tetragonal AgBS₂O₈ (P4/ncc) was studied in r²SCAN, where its shortest S–O distance equals 1.43 Å, its shortest B–O distance equals 1.46 Å and its shortest Ag–O distance equals 2.70 Å.

orthorhombic La₅Ir₂Sn₂ intermetallic (Cmce) was studied in r²SCAN, where its Sn 5s PDOS per atom integrated over occupied states equals 1.4, its occupied Sn 5s band centre relative to EF equals -6.89 eV, its Sn 5p PDOS per atom integrated over occupied states equals 2.8 and its occupied Sn 5p band centre relative to EF equals -1.45 eV.

Within r²SCAN, tetragonal magnesium iridium phosphide Mg₂Ir₂P (P4/mbm) is found to have an E_f of -0.5 eV atom⁻¹.

Ba2Au4Sn3Bi (P-4m2) was studied in r²SCAN, where its partial DOS of Ba 5d states at EF per eV and Ba atom equals 0.49, its partial DOS of Au 5d states at EF per eV and Au atom equals 0.12, its partial DOS of Sn 5s states at EF per eV and Sn atom equals 0.062, its partial DOS of Sn 5p states at EF per eV and Sn atom equals 0.60, its partial DOS of Bi 6s states at EF per eV and Bi atom equals 0.037 and its partial DOS of Bi 6p states at EF per eV and Bi atom equals 0.53.

monoclinic Ca₄PtZn intermetallic (C2/c) was studied in r²SCAN, where its partial DOS of Ca 3d states at EF per eV and Ca atom equals 0.51, its partial DOS of Pt 5d states at EF per eV and Pt atom equals 0.10 and its partial DOS of Zn 3d states at EF per eV and Zn atom equals 0.004.

tetragonal YCu₂GeSi (I4mm) was studied in r²SCAN, where its Y 4d PDOS per atom integrated over occupied states equals 2.2, its occupied Y 4d band centre relative to EF equals -2.94 eV, its Cu 3d PDOS per atom integrated over occupied states equals 9.7, its occupied Cu 3d band centre relative to EF equals -3.79 eV, its Ge 4s PDOS per atom integrated over occupied states equals 1.4 and its occupied Ge 4s band centre relative to EF equals -9.47 eV.

monoclinic Y₄BBr₆ (C2/c) was studied in r²SCAN+rVV10, where its mean Bader charge on yttrium atoms equals 1.79 e, its mean Bader charge on boron atoms equals -2.57 e and its mean Bader charge on bromine atoms equals -0.76 e.

Within r²SCAN, K2Cd2Ge2O7 (P-31m) is found to have a r2SCAN band gap before spin-orbit correction of 2.62 eV.